Simulation summary

formula, symmetry, theory, remark, magnetic moment per atom [μB per atom]
LuFe6Co4Si2, No. 71, r²SCAN, -, 1.72
MnRh3Sb4, No. 15, r2SCAN+rVV10, -, 0.44
Mn4Fe2Ga3, No. 164, r²SCAN, -, 2.10
PrY3H6, R-3m, r2SCANh, 4f moments left out, 0.00
W4Tc, P42/mmc, r²SCAN, -, 0.00
trirutile cobalt tantalate, -, r2SCAN+U, -, 0.00
BeSnN2, Pmc21, r2SCAN+rVV10, -, 0.00
TiRu2P3, Pnma, r2SCAN+rVV10, -, 0.00